{"formula": "NbP₂", "sg": "C2/m, no. 12", "case": "+3.6% uniaxial deformation along [010], cell otherwise fixed", "xc": "GGA-PBEsol", "remark": "without LO-TO splitting", "top optical phonon [cm⁻¹]": 428}
{"formula": "Ta3InC", "sg": "Cmcm", "xc": "HSE06 hybrid DFT", "energy of formation [eV per atom]": -0.36}
{"formula": "Ag2SnGeCl6", "sg": "R3", "xc": "SevenNet-0 (machine-learned potential)", "lowest optical phonon at the zone centre (negative if imaginary) [cm⁻¹]": 17.01}
{"formula": "ScCdNi₄", "sg": "F4̄3m, no. 216", "case": "under uniaxial strain of +2% in the [001] direction", "xc": "r2SCAN meta-GGA", "density of states within about 0.2 eV of the Fermi level [states/eV per atom]": 0.632, "energy relative to the unstrained cell [meV/atom]": 2.709, "uniaxial stress, positive in tension [GPa]": 3.268}
{"formula": "YZnSn₂", "sg": "P4/nmm, no. 129", "case": "-0.5% (001) biaxial strain", "xc": "r2SCAN meta-GGA", "lattice constant a [Å]": 4.315, "lattice constant c [Å]": 9.941, "density [g/cm³]": 7.029, "mean distance to the nearest neighbour [Å]": 2.938, "shortest distance from Sn to its first shell of neighbours [Å]": 2.783, "longest distance from Sn to its first shell of neighbours [Å]": 3.291}
{"formula": "Na₂HfTeO₆", "sg": "R3̄, no. 148", "xc": "HSE06 hybrid DFT", "energy of formation [eV per atom]": -2.11}
{"formula": "MgCu₄P₂", "sg": "P4₂/mnm, no. 136", "case": "(001) biaxial strain, ε_∥ = -2.4%, ε_⊥ = 0", "xc": "r2SCAN meta-GGA", "lowest optical phonon at the zone centre (negative if imaginary) [cm⁻¹]": 84.94}
{"formula": "BaHBr₂", "sg": "P2/m, no. 10", "xc": "r2SCAN+D4", "energy of formation [eV per atom]": -2.05}
{"formula": "RbLiSe", "sg": "P4/nmm, no. 129", "xc": "mBEEF", "volume [Å³ per atom]": 26.6}
{"formula": "PtAgCu", "sg": "P3m1, no. 156", "xc": "DFT-LDA", "energy of formation [eV per atom]": -0.04}
{"formula": "α-PbO2-type GeO2", "sg": "Pbcn", "case": "+1.5% shear strain between [010] and [100]", "xc": "GGA-PBEsol", "remark": "without LO-TO splitting", "top optical phonon [cm⁻¹]": 785, "experiment": "unstrained GeO2 (rutile, P42/mnm): highest zone-centre phonon = 870 cm⁻¹ (B2g Raman)"}
{"formula": "Y4InGaN6", "sg": "P2/m", "xc": "HSE06 hybrid DFT", "mean distance from the Y site to its 6 nearest neighbours [Å]": 2.399}